Computed values

Mn at the Al site of the Σ11 (113) symmetric tilt grain boundary about [1-10] in L1₂ Al3Sc, 0.9 solutes per nm² of boundary | LDA + Landauer transport (remark: the same calculation in r2SCAN missed its lab check on pure metals' clean boundaries; what a magnetic solute adds depends strongly on the functional; may not be converged) | specific resistance of one spin channel alone (spin up): 3.24 fΩ m² | specific resistance of one spin channel alone (spin down): 3.42 fΩ m²